crystal & space group & functional & lower wavelength bound of a waveguide's anomalous-dispersion regime [nm] \\
\hline
TeO3 & R-3c & MPB, on r2SCAN with the gap of HSE06 & 778 \\